Ir Σ5(210) STGB with S_Ir at the loose site; r²SCAN (VASP, on a learned potential's structure, grain ang: 14, mesh ang: 32, relaxed ang: 10); energy of segregation per defect -2.43 eV
sample 5 of the contact of amorphous Ti₀.₅₀Si₀.₅₀ on silicon with Si replaced by B at plane 4, site 2 (4 Si neighbours); HSE06 with spin–orbit coupling; energy change on segregation from the bulk -0.9 eV; change in electron Schottky barrier height 0.667 eV
chemisorbed oxygen on Ag(111) with +2% lattice strain; the mean of r²SCAN and BEEF-vdW; ΔE_ads(O, θ = 1/4 ML) -0.45 eV; frequency of the oxygen vibration normal to the surface at 1/4 ML coverage 347 cm-1; energy change on swapping the surface and subsurface layers under oxygen 0.00 eV atom⁻¹
one Si atom moving along O-Si(IV)-NH (NH in place of O) at the interface between (001) silicon and SiO₂ (model A, Si-O-Si angles of 144° and 155° around site 19); HSE06 (VASP, on relaxed structures); site energy difference (final site minus initial site) 0.830 eV
clean Σ9(114) boundary in molybdenum; r²SCAN; excess volume Vex 0.292 Å; specific resistance γR 0.866 fΩ m²
Ge hopping along Si¹⁺-O-C(for Si²⁺) at a Si(110)/SiO2 interface, model A (across 10: Si-O-Si 139°) at +4.2% strain; HSE06 (CP2K, on relaxed structures, auxiliary basis: admm-tz2p); migration energy 1.70 eV
Si(III)–NH–Si(III) migration path of P at the Si(110)–SiO₂ boundary (structure G, bridging O replaced by NH, across site 4, Si–O–Si = 125°); HSE06 (VASP, on a learned potential's structure, mesh: 2); formation energy with respect to the atom in crystalline silicon 4.44 eV
O–Si(IV)–O hopping pathway for lithium at the interface between Si(001) and SiO₂ (structure B, total charge +1, around site 22, Si–O–Si bridges of 150° and 152°); HSE; defect formation energy E_form (atom referenced to its energy in c-Si, reference host in the same charge state) -2.01 eV; site energy difference (final site minus initial site) -0.570 eV; migration energy 0.14 eV
Si-site P at the junction of amorphous Ti₀.₅₀Si₀.₅₀ with Si (sample no. 26, layer 2, site no. 2, local environment: 1 Ti, 4 Si); r²SCAN (VASP, unrelaxed, k points: 2); energy change on segregation from the bulk -0.27 eV; change in electron Schottky barrier height -0.111 eV
sample 2 of the contact of amorphous Hf₀.₅₀Si₀.₅₀ on silicon with Si replaced by As at plane 5, site 2 (4 Si neighbours); HSE06 with spin–orbit coupling; energy change on segregation from the bulk -0.41 eV; change in electron Schottky barrier height -0.575 eV
interstitial sulfur occupying a film void with 1 Ti, 3 Ge and 3 Si neighbours (site 1) in wide model 3 of the amorphous Ti₀.₅₀(Si,Ge)0.50-on-Si₀.₅Ge₀.₅ contact; a tunnelling model on HSE06 with spin–orbit coupling; log₁₀[ρc/(Ω cm²)] -8.89
O/W(110) after exposure to 10 L of O₂ at 300 K; kinetic Monte Carlo on BEEF-vdW (VASP); Θ(O) 0.81 ML
Σ13(320) GB in copper with a substitutional sulfur solute at the expanded site; r²SCAN; energy of segregation per defect -0.92 eV; excess volume Vex 1.10 Å; specific resistance γR 0.735 fΩ m²
O adsorbed on monolayer Ru on Re(0001) after exposure to 300 L of O₂ at 600 K; kinetic Monte Carlo on the mean of r²SCAN and BEEF-vdW (remark: a saddle wasn't confirmed); Θ(O) 0.57 ML
O on the Ir(111)-supported Mo monolayer with an interlayer of Rh; r²SCAN (VASP, four layers); ΔE_ads(O, θ = 1/4 ML) -4.37 eV; incremental adsorption energy of O from 1/4 to 1/2 ML coverage -4.35 eV
Ru (314̄0) grain boundary; r²SCAN (VASP, on a learned potential's structure, mesh ang: 32); grain boundary energy per unit area 1.951 J/m²